First-principles data

Within r²SCAN, Cu at the Mg position (Cu_Mg) (site 3 of 4) in Mg₇NiO₈ (P4/mmm) (on 1 of 28 sublattice sites) (remark: doubtful) is found to have a substitution energy of 4.9 eV.